With r2SCAN+rVV10, we obtain for RbAuThS3 [Cmcm] an electron density of states mass of 0.46 m_e, an effective density of conduction states at 300 K of 7.9e+18 per cm³, a distance to the next conduction band of 0.06 eV, a hole mass of 1.3 m_e, a hole density of states mass of 3.0 m_e and an effective density of valence states at 300 K of 1.3e+20 per cm³.

Calculations on rhombohedral CoLa$_2$Ba$_2$Te$_2$O$_{12}$ [#148] with r2SCAN+U yield an electron density of states mass of 0.96 m_e, an effective density of conduction states at 300 K of 2.4e+19 per cm³, a distance to the next conduction band of its spin of 0.30 eV, a hole mass of 8.4 m_e, a hole density of states mass of 8.2 m_e and an effective density of valence states at 300 K of 5.8e+20 per cm³.

Calculations on rhombohedral EuNa$_3$Br$_6$ [#146] with r2SCAN+rVV10 yield an electron density of states mass of 7.4 m_e, an effective density of conduction states at 300 K of 5e+20 per cm³, a distance to the next conduction band of its spin of 4.67 eV, a distance to the conduction bottom of the other spin of 4.31 eV, a hole mass of 2.2 m_e and a hole density of states mass of 1.5 m_e.

Calculations on Rb4Ru2OCl10 [I4/mmm] with r2SCAN+rVV10 yield an electron density of states mass of 23 m_e, an effective density of conduction states at 300 K of 2.7e+21 per cm³, a distance to the next conduction band of 0.00 eV, a hole mass of 3.6 m_e, a hole density of states mass of 5.4 m_e and an effective density of valence states at 300 K of 3.1e+20 per cm³.

With r2SCAN+rVV10, we obtain for Tl3InO3 [P21/m] an electron density of states mass of 0.47 m_e, an effective density of conduction states at 300 K of 8.1e+18 per cm³, a distance to the next conduction band of 0.00 eV, a hole mass of 0.69 m_e, a hole density of states mass of 2.1 m_e and an effective density of valence states at 300 K of 7.6e+19 per cm³.

With r2SCAN+rVV10, we obtain for KNpSn2Cl8 [P-1] an electron density of states mass of 14 m_e, an effective density of conduction states at 300 K of 1.3e+21 per cm³, a distance to the next conduction band of its spin of 0.02 eV, a distance to the conduction bottom of the other spin of 0.38 eV, a hole mass of 44 m_e and a hole density of states mass of 12 m_e.

With r2SCAN+rVV10, we obtain for trigonal Ra$_2$PoBr$_2$ [#164] an electron density of states mass of 0.24 m_e, an effective density of conduction states at 300 K of 2.9e+18 per cm³, a distance to the next conduction band of 0.99 eV, a hole mass of 2.6 m_e, a hole density of states mass of 6.5 m_e and an effective density of valence states at 300 K of 4.2e+20 per cm³.

With DFT-r2SCAN, we obtain for AgAsS2 [R-3] an electron density of states mass of 6.0 m_e, an effective density of conduction states at 300 K of 3.7e+20 per cm³, a distance to the next conduction band of 0.28 eV, a hole mass of 1.9 m_e, a hole density of states mass of 7.7 m_e and an effective density of valence states at 300 K of 5.3e+20 per cm³.

With r2SCAN+U, we obtain for monoclinic Pb$_2$VO$_9$P$_2$ [#14] an electron density of states mass of 13 m_e, an effective density of conduction states at 300 K of 1.1e+21 per cm³, a distance to the next conduction band of its spin of 0.00 eV, a hole mass of 19 m_e, a hole density of states mass of 11 m_e and an effective density of valence states at 300 K of 8.6e+20 per cm³.

With r2SCAN+rVV10, we obtain for orthorhombic In$_2$BaSb$_4$ [#62] an electron density of states mass of 0.52 m_e, an effective density of conduction states at 300 K of 9.3e+18 per cm³, a distance to the next conduction band of 0.00 eV, a hole mass of 0.31 m_e, a hole density of states mass of 0.29 m_e and an effective density of valence states at 300 K of 3.8e+18 per cm³.

With DFT-r2SCAN, we obtain for rhombohedral PbLi$_8$O$_6$ [#148] an electron density of states mass of 0.75 m_e, an effective density of conduction states at 300 K of 1.6e+19 per cm³, a distance to the next conduction band of 4.60 eV, a hole mass of 2.5 m_e, a hole density of states mass of 10 m_e and an effective density of valence states at 300 K of 8e+20 per cm³.

With DFT-r2SCAN, we obtain for hexagonal SiO$_2$ [#179] an electron density of states mass of 0.63 m_e, an effective density of conduction states at 300 K of 1.2e+19 per cm³, a distance to the next conduction band of 2.42 eV, a hole mass of 12 m_e, a hole density of states mass of 20 m_e and an effective density of valence states at 300 K of 2.2e+21 per cm³.

With DFT-r2SCAN, we obtain for triclinic KHTeO$_3$ [#2] an electron density of states mass of 1.2 m_e, an effective density of conduction states at 300 K of 3.3e+19 per cm³, a distance to the next conduction band of 0.74 eV, a hole mass of 2.9 m_e, a hole density of states mass of 4.0 m_e and an effective density of valence states at 300 K of 2e+20 per cm³.

With r2SCAN+rVV10, we obtain for tetragonal NbFr$_2$At$_6$ [#139] an electron density of states mass of 3.3 m_e, an effective density of conduction states at 300 K of 1.5e+20 per cm³, a distance to the next conduction band of its spin of 0.00 eV, a hole mass of 2.0 m_e, a hole density of states mass of 2.7 m_e and an effective density of valence states at 300 K of 1.1e+20 per cm³.

Calculations on orthorhombic BaK$_4$Si$_3$O$_9$ [#40] with DFT-r2SCAN yield an electron density of states mass of 0.48 m_e, an effective density of conduction states at 300 K of 8.4e+18 per cm³, a distance to the next conduction band of 1.18 eV, a hole mass of 35 m_e, a hole density of states mass of 18 m_e and an effective density of valence states at 300 K of 1.9e+21 per cm³.

Calculations on Zr2Pt2GaBi [I-42d] with DFT-r2SCAN yield an electron density of states mass of 1.1 m_e, an effective density of conduction states at 300 K of 2.7e+19 per cm³, a distance to the next conduction band of 0.00 eV, a hole mass of 1.1 m_e, a hole density of states mass of 3.4 m_e and an effective density of valence states at 300 K of 1.6e+20 per cm³.